| Formula | Symmetry | Functional | Result | observed |
|---|---|---|---|---|
| CaAcF5 | P4/mmm | DFT-r2SCAN | calculated density 6.39 g/cm³; energy relative to competing phases 49 meV atom⁻¹; E_coh per atom 5.82 eV per atom | - |
| bismuth telluroiodide | P3m1 | rev-vdW-DF2 | calculated density 6.70 g/cm³ | density = 6.91 g/cm³ (experimental density) |
| Na4BeP2 | R-3m | DFT-r2SCAN | calculated density 1.66 g/cm³; energy relative to competing phases 9 meV atom⁻¹; E_coh per atom 2.64 eV per atom | - |
| LiVCl3 | P-31m | r²SCAN+U | calculated density 2.68 g/cm³; energy relative to competing phases 33 meV atom⁻¹ | - |
| Li6Pt2Sn | P6/mmm | DFT-r2SCAN | calculated density 6.97 g/cm³; energy relative to competing phases -1 meV atom⁻¹; E_coh per atom 3.22 eV per atom; DOS(EF) 0.23 per eV per atom | - |
| rubidium niobate | R3m | r²SCAN+U | calculated density 5.48 g/cm³; energy relative to competing phases 28 meV atom⁻¹ | - |
| zinc metaphosphate | Aea2 | DFT-r2SCAN | calculated density 2.24 g/cm³; energy relative to competing phases 34 meV atom⁻¹; E_coh per atom 4.99 eV per atom | ZnP2O6 (amorphous): density = 2.88 g/cm³ (melt-quenched glass) |
| monoclinic arsenic telluride | - | r²SCAN+rVV10 | calculated density 6.04 g/cm³; energy relative to competing phases -7 meV atom⁻¹; E_coh per atom 2.73 eV per atom | density = 6 g/cm³ (monoclinic, single crystal, 293 K), cohesive energy = 2.64 eV per atom (heats of formation) |
| Ti3Sn | Cmcm | DFT-PBE | calculated density 6.04 g/cm³; energy relative to competing phases -39 meV atom⁻¹; E_coh per atom 5.05 eV per atom; DOS(EF) 0.94 per eV per atom | Ti3Sn (P63/mmc): density = 6 g/cm³ |
| Sb2O5 | C2/c | DFT-r2SCAN | calculated density 6.65 g/cm³; energy relative to competing phases -127 meV atom⁻¹; E_coh per atom 4.17 eV per atom | density = 6.7 g/cm³, cohesive energy = 4.2 eV per atom |
| KNd2CuSe4 | Cmcm | DFT-PBE | calculated density 5.25 g/cm³; energy relative to competing phases -14 meV atom⁻¹ | - |
| Mg3SiTe | P4/nmm | r²SCAN+rVV10 | calculated density 2.98 g/cm³; energy relative to competing phases 50 meV atom⁻¹; E_coh per atom 3.04 eV per atom | - |